- Ru–Hg pair (neutral atoms, isolated), lowest state identified, atoms colliding head-on, vs. initial relative kinetic energy: scalar-relativistic LDA (remark: not checked against measurements) distance of closest approach at 1 eV 2.080 angstrom, distance of closest approach at 3 eV 1.954 angstrom, distance of closest approach at 10 eV 1.747 angstrom, distance of closest approach at 30 eV 1.508 angstrom, distance of closest approach at 100 eV 1.228 angstrom, distance of closest approach at 300 eV 0.980 angstrom
- LiRh2Ge [Fm-3m, No. 225], at the r2SCAN equilibrium geometry: PBEsol resistivity–mean free path product, constant-λ approximation 11.0 ×10⁻¹⁶ Ω m²
- C49 ZrSi2: r²SCAN (remark: not checked against measurements) squared Drude plasma frequency (ħω_p)² along a 16.0 eV², b-axis Drude plasma energy squared 7.01 eV², (ħω_p,c)² 18.8 eV²
- SiF2 adsorbed on Ru/Si-terminated CsCl-type RuSi(110): rev-vdW-DF2 ΔZPVE on adsorption 0.06 eV, sum of net atomic Bader charges over the adsorbate 0.18 e, adsorption-induced work function shift Δφ for a surface area of 0.97 nm² per adsorbate 0.50 eV, highest harmonic wavenumber of the adsorbate 837 1/cm
- C segregant at the Al-terminated Mo(110)/α-Al2O3(0001) coincidence interface, one solute per 0.77 nm² of interface, lattice-matched at 11:4 surface cells with a 7.1° twist, mismatch strain of 2.4% and -3.9% taken up by Al2O3: PBEsol (remark: the same calculation in r2SCAN missed its lab check; an idealized interface, with no sites tried inside the Al2O3; the cell's two interfaces act on each other across the thin layer) Rice-Wang change in work of separation per solute atom, solute on the Mo fracture surface (negative if embrittling) 0.12 eV
- wurtzite ZnO with 16.7% Cd on the cation sublattice, relaxed lattice parameters and positions (zero stress), one Zn40Cd8O48 SQS, no configurational averaging: PBEsol (remark: the same calculation in r2SCAN+rVV10 missed its lab check; the gap is narrow, which makes responses unsure) in-plane optical dielectric constant (perpendicular to c) 6.19, ion-clamped dielectric constant parallel to c 6.09
- bulk InP (F-43m) in which 3.12% of the indium sites are occupied by cadmium (impurity density 6.1×10²⁰ cm⁻³), ordered neutral dopants, r2SCAN+rVV10 lattice parameters of the pristine host, spin-orbit coupling neglected: HSE06 on r²SCAN geometries (remark: not checked against measurements) folding-corrected band slope dE/dk at the Fermi surface relative to the undoped band's 1, retained spectral weight (unfolded band, Fermi surface) 94 %, projection of the band onto Cd atoms at the Fermi surface 2.5 %, contribution of the replaced host atom to the band at the Fermi surface before doping 0.8 %
- TiN (100), bare, reaction MoCl5 → MoCl4* + Cl* at a full inhibitor layer of CF3COOH (bound by CF3COOH → C2O2F3* + ½ H2; 5.6 per nm²), less one molecule per cell,, 10 Pa gas pressure, 1.78 nm² cell: transition-state theory on optB88-vdW//r²SCAN+rVV10 (remark: not checked against measurements; with estimated vibrations) log k_b (base 10, backward reaction, s⁻¹) at 400 °C 12.3, log10(forward TOF / s⁻¹) at 400 °C, without the back reaction 4.1